First-principles data

| crystal | space group | system | theory | remark | formation enthalpy [eV] |
|---|---|---|---|---|---|
| MgZn₅S₃Te₃ | P3m1 | neutral Zn-site vacancy (V_Zn) (site 1 of 5), 36-atom host supercell, chemical potentials taken from the elemental phases | DFT-HSE06 | doubtful: it includes the strain energy of another functional's geometry | 3.2 |
| TiRhCu | I4mm | neutral Cu on the Ti site (Cu_Ti), 27-atom host supercell, chemical potentials taken from the elemental phases | DFT-HSE06 | doubtful: it includes the strain energy of another functional's geometry | 1.9 |